r²SCAN predicts that ordered Hg0.5Zn0.5Se (Pna21) has a hole effective mass m_h* harmonically averaged over directions of 0.152 m_0 and a highest Gamma-point phonon wavenumber of the calculated cell of 213.3 cm⁻¹. PBEsol predicts that Cs3AgO (P63/mmc) (remark: doubtful: two programs disagree under PBEsol) has a hole effective mass m_h* harmonically averaged over directions of 0.931 m_0.